Calculated properties

r²SCAN+rVV10 predicts that Rb4U3Se10 (I4/mmm) has an avg. Bader charge (Rb) of 0.84 e, an avg. Bader charge (U) of 1.97 e and an avg. Bader charge (Se) of -0.93 e.

r²SCAN+rVV10 gives C13H10I2N2O (C2/c) a hole effective mass at 11° from [101] of 1.4 m0, a hole effective mass along [010] of 13 m0 and a m_h* (27° from c) of 20 m0.

r²SCAN gives iridium-193 Mössbauer spectra of IrMg4Pt3 (P4/mmm) an Ir isomer shift relative to Ir metal of -0.49 mm/s.

r²SCAN+U gives FeLi5Ni4O10 (C2/m) a convex hull distance ΔE_hull of 17 meV/atom and a mass density of 4.73 g cm⁻³.